DFT results

* NbTaLi2O6 [R-3]: DFT-LDA electron effective mass 0.60 electron masses
* Ag2LiH6 [P321]: GGA-PBEsol density 4.762 g/cm³, mean distance to the nearest neighbour 1.823 Å, lattice constant a 4.628 Å, lattice constant c 4.300 Å, mean distance from the H site to its first shell of neighbours 1.806 Å
* GaB3As3Sb [Pmm2]: GGA-PBEsol volume 16.8 Å³ per atom
* Nb2Ti2CN3 [Pmmm], uniaxial [010] strain of +1%: r²SCAN density of states within about 0.2 eV of the Fermi level 0.387 states/eV per atom